With BEEF-vdW on rescaled rev-vdW-DF2 geometries, we obtain for an interstitial B atom beneath the Cu(110) surface (1.8 B atoms/nm², most stable site up to 2.15 Å deep) (remark: the same calculation in rev-vdW-DF2 missed its lab check on pure metals; a host atom moved far off its site) a B absorption energy E_abs referenced to gas-phase BH3 − 3/2 H2 (negative values are exothermic) of 0.40 eV and an energy relative to the adsorbed state B* of -0.03 eV. Calculations on the complex formed by a C substitutional on O and a C substitutional on O in HfZrO4 (#7) (polar orthorhombic phase, Hf and Zr in alternate (001) planes, charge -1, spin 1/2, on the O site with 2 Hf and 2 Zr at a mean 2.19 Å and the O site with 2 Hf and 2 Zr at a mean 2.19 Å, about C1 symmetry, nucleus: Hf with 6 O at 2.04 to 2.28 Å and 1 C at 2.48 Å, 3.55 Å from the atom with the most spin, mean of 2 alike) with DD-PBE0 on HSE06 geometries (remark: hardly checked against measurements for such a metal; this charge is never the stable one; the orbital term is left out, and may be large; the isotropic part lacks core polarization) yield an A_iso(¹⁷⁷Hf) of 78.4 MHz and an axial part (A∥ − A_iso)/2 of the ¹⁷⁷Hf hyperfine tensor of 5.55 MHz. Calculations on the band of the torsion of CH3 bonded to three Ru (mixed with the rock of CH3 bonded to three Ru; one mode per cell) at the reacting site after the step InMe3 → InMe2* + Me* on bare ruthenium (0001) substrate (1.0 nm² cell) with PBEsol (remark: such values missed their lab check in r2SCAN+rVV10; the product may have lower forms) yield a ν̃_harm of 493 1/cm. Calculations on gas-phase ligand exchange between SiHCl3 and In(CH3)3 to form SiCl3CH3 and InH(CH3)2 with PBE0-D3(BJ)//ωB97X-D3(BJ) (remark: not checked against measurements) yield a ΔrH(298 K) of -45.0 kJ/mol. Calculations on the MoSi2(10-11) surface reaction SiFI3* → SiI3* + F* (hexagonal crystal structure, Si-terminated slab) with RPBE//rev-vdW-DF2 (remark: the reactant is unbound in this method, so this means little) yield a forward barrier Ea,fwd, referenced to the adsorbed reactant of 1.09 eV. Calculations on the band of the O-H stretch of OH bonded to Hf and Si (one mode per cell) at the reacting site after the step O-Hf(NEtMe)(OH)2* + H2O → O-Hf(OH)3* + HNEtMe (earlier: Hf(NEtMe)4 binds at O-H and loses NEtMe as HNEtMe, then H2O replaces the grafted group's NEtMe with OH, releasing HNEtMe (twice)) on hydroxylated (101) face of α-cristobalite SiO2 with 4.9 OH nm⁻² present as single silanols (1.6 nm² cell) with r2SCAN+rVV10 (remark: the product may have lower forms) yield a mean length of the bonds involved in the stretch of 0.969 Å and a Cartesian spring constant between the bonded atoms along the internuclear axis of 46.3 eV/Å². Calculations on a 4-atom niobium cluster on the bare (110) surface of rutile TiO2 (lowest form found, unreacted with the surface) with HSE06+D3(BJ)//r2SCAN+rVV10 (remark: the same calculation in r2SCAN+rVV10 missed its lab check; rests on an intact structure that is metastable against reacting with the surface; the program warned about an electronic state; depends on the slab's thickness) yield an Eb/n relative to isolated adatoms (positive = attractive) of 1.31 eV, a mean adsorption energy per atom relative to free atoms (positive = exothermic) of 5.49 eV and an energy required to break up into separate 2- and 2-atom clusters on the surface of 2.45 eV. Calculations on the complex formed by a Ti substitutional on Si and a C self-interstitial in 4H-SiC (4H polytype, charge -1, spin 1/2, on the quasi-cubic site of Si, about Cs symmetry, nucleus: Si with 4 C at 1.85 to 1.90 Å, 2.89 Å from the atom with the most spin, mean of 2 alike) with DD-PBE0 on HSE06 geometries yield a Voronoi atomic spin population ρ of 0.004 electrons. With r2SCAN molecular dynamics, we obtain for the recoil ejection of AlF2 from the surface of fluorinated (0001) surface of α-Al2O3, with 5.1 terminal and 5.1 bridging F per nm² (kick along the outward normal to the group AlF2 as a whole with ligands that it shared with its neighbours, which has 2 Al-O and 2 F-Al bonds to the surface and whose Al lies 1.61 Å below the highest atom, 1.37 nm² cell at 0 K, one trajectory after a recoil of 14.82 eV) a net spin moment inside the atomic spheres of the AlF2 at 91.7 fs of 0.00 μB. Calculations on the reaction NH2* → NH* + H* on Mo(321) precovered with 14.4 NH per nm² (1.11 nm² cell) with r2SCAN+rVV10//rev-vdW-DF2 (remark: the same calculation in rev-vdW-DF2 missed its lab check on clean surfaces' barriers; the barrier may be too high, as the path starts above the reactants' lowest state; the layer rearranges into a higher form than its reference, and a lower one may exist; the search may have missed a lower arrangement of the layer) yield a forward barrier Ea,fwd, referenced to the adsorbed reactant of 1.79 eV, an activation barrier for the back reaction starting from separately adsorbed products of 1.67 eV and a ΔΔE_TS (covered − clean, each vs. gas phase) of 1.12 eV. With r2SCAN + a Boltzmann size-effect model, we obtain for CaAu2 (#74) ((100) top surface, current along [010], single crystal with fully diffuse surfaces) (remark: not checked against measurements; its bulk resistivity comes from a calculation that missed its lab check) a square-wire resistivity at 295 K and 5 nm linewidth of 50.4 μΩ·cm, a square-wire resistivity at 295 K and 10 nm linewidth of 34.0 μΩ·cm and a square-wire resistivity at 295 K and 20 nm linewidth of 25.5 μΩ·cm. Calculations on oxygen vacancy in 3:1:2 amorphous In-W-Zn oxide (In:W:Zn cation ratio) (mean over 3 sites with 3 In + 1 Zn around the O site) with HSE06 (remark: a learned potential made the glass; not checked against measurements) yield a minimum single-hop barrier for vacancy migration, q = +2 of 0.55 eV. With CCSD(T)//ωB97X-D3(BJ), we obtain for the gas-phase dissociative ionization e⁻ + BBr3(NHMe2) → BBr3 + HNMe2⁺ + 2 e⁻ (remark: not checked against measurements) a reaction threshold energy from thermochemistry at 0 K of 9.83 eV. Calculations on the vapor-phase conversion of RhH(CO)3 into RhH2Br(CO)3 via HBr oxidative addition with ωB97X-D3(BJ) yield a Rh partial charge in the first reactant (Hirshfeld scheme) of 0.07 e, a length of the bromine–hydrogen bond that reacts in the second reactant of 1.42 Å, a Mayer bond order of the reacting Br-H bond in the second reactant of 0.99 and a Hirshfeld charge at the Br center of the second reactant of -0.10 e. Calculations on the reaction Mo(N(CH3)2)3(NH3)* → Mo(HN(CH3)2)(N(CH3)2)2(NH2)* on Mo/N-terminated β-Mo2N(001) with RPBE//rev-vdW-DF2 (remark: only an estimate, as no saddle converged; further bonds break past the saddle) yield a forward barrier Ea,fwd, referenced to the adsorbed reactant of 1.15 eV. With rev-vdW-DF2, we obtain for Co/Si-terminated CoSi2(110) with adsorbed CH3CHCHC a shortest C-Si distance (adsorbate C, surface Si) of 1.86 Å, a shortest C-Co distance (adsorbate C, surface Co) of 2.03 Å, a longest C-C bond length in the adsorbate of 1.50 Å and a carbon–hydrogen bond length in the adsorbate of 1.10 Å.